r²SCAN predicts that the Zr₃Mg(211) surface [No. 223] has a γ_surf of 1.52 J/m2.